DFT results

formula; symmetry; case; method; remark; ¹³⁹La A-tensor principal component (smallest in magnitude) [MHz]; intermediate-magnitude principal value of the HFC tensor A(¹³⁹La) [MHz]; lanthanum-139 principal hyperfine constant Azz (largest in magnitude) [MHz]
hexagonal La₂O₃; P-3m1; C-for-O substitution, charge 0, spin 1, on the O site with 6 La at a mean 2.73 Å, about C2h symmetry, nucleus: La with 7 O at 2.36 to 2.74 Å, 5.14 Å from the atom with the most spin, mean of 4 alike; HSE06 hybrid DFT; the isotropic part lacks core polarization; 2.38; 2.45; 3.41